Computed values

We ran r2SCAN on a neutral O interstitial in Zr4Ru2N (space group Fd-3m) (28-atom cell, from the pure elements) and found that its E_form is -5.1 eV.
We ran PBEsol on a (110) thin film of Cu (copper) (approx. thickness 8 Å, Ni instead of the outermost Cu) and found that its average nearest-neighbor distance ⟨dNN⟩ is 2.396 Å, its z_max − z_min of the atomic positions is 5.990 Å and its distance from a substituted site to the nearest host atom in the film is 2.377 Å.
We ran PBE+D3(BJ) on W4As3Te2I3 (space group Pm) and found that its E_f is 0.1 eV atom⁻¹.
We ran r2SCAN on a neutral Sc-on-In antisite in InScO3 (space group R32) (40-atom cell, from the pure elements) (remark: doubtful: it includes the strain energy of another functional's geometry) and found that its E_form is -5.0 eV.